Calculated properties

Compound & Space group & System & Theory & Remark & Result \\
\hline
bixbyite lanthanum(III) oxide & - & - & r²SCAN & - & hole mass (harmonic mean over directions) 1.769 m_e \\
tetragonal LuOBiS$_2$ & P4/nmm & lattice fixed to that of LaOBiS$_2$ & PBE+D3(BJ)-ATM & - & hole mass (harmonic mean over directions) 0.283 m_e \\
SnGe2Si3N8 & C2 & +1% biaxial strain in the (001) plane & WC & doubtful & hole mass (harmonic mean over directions) 1.348 m_e \\
VSeTe & - & sheet & r2SCAN+rVV10 & doubtful & hole mass (harmonic mean over directions) 0.827 m_e \\
orthorhombic AlB$_3$N$_4$ & Imm2 & under 0.5 GPa pressure & GFN1-xTB (tight binding) & doubtful: it relaxed to a cell whose proportions differ from the given one's by over 8% & hole mass (harmonic mean over directions) 1.350 m_e \\
orthorhombic ordered RbAuI$_{1.5}$Cl$_{1.5}$ & Fmm2 & - & GGA-PBE & - & hole mass (harmonic mean over directions) 0.174 m_e \\
monoclinic ordered AlTe$_{0.25}$Se$_{0.375}$S$_{0.375}$ & Cm & - & vdW-DF-cx & - & hole mass (harmonic mean over directions) 0.672 m_e \\
InGaAl2O6 & Cm & +1% biaxial strain in the (001) plane & GGA-PBE & doubtful & hole mass (harmonic mean over directions) 5.329 m_e \\
orthorhombic SnHfN$_2$ & Ima2 & - & GLLB-SC & - & hole mass (harmonic mean over directions) 0.743 m_e \\
orthorhombic ordered Mo$_{0.75}$W$_{0.25}$Te$_2$ & Imm2 & biaxial ε$_∥$ = +1%, (010) plane & r2SCAN+rVV10 & - & hole mass (harmonic mean over directions) 1.254 m_e; energy relative to the unstrained cell 2.316 meV/atom; mean in-plane stress, positive in tension 1.515 GPa \\
orthorhombic BaPbZr$_2$O$_6$ & Amm2 & biaxial ε$_∥$ = -1%, (100) plane & GGA-PBEsol & doubtful & hole mass (harmonic mean over directions) 1.407 m_e \\
tetragonal BaPbTiSnO$_6$ & P4/nmm & - & TPSS & doubtful & hole mass (harmonic mean over directions) 1.482 m_e \\
YInTe$_2$Cl$_2$ & - & sheet & GLLB-SC & - & hole mass (harmonic mean over directions) 0.769 m_e \\
monoclinic zinc metasilicate & C2/m & -1.5% uniaxial strain parallel to [010] & GLLB-SC & doubtful & hole mass (harmonic mean over directions) 1.341 m_e \\
alpha-LiSiNO & - & -1.2% uniaxial strain parallel to [010] & vdW-DF-C09 & - & hole mass (harmonic mean over directions) 2.012 m_e; energy relative to the unstrained cell 0.683 meV/atom; uniaxial stress, positive in tension -1.853 GPa \\
trigonal ordered GaSe$_{0.75}$S$_{0.25}$ & P3m1 & - & PBE+D3(BJ) & - & hole mass (harmonic mean over directions) 0.265 m_e \\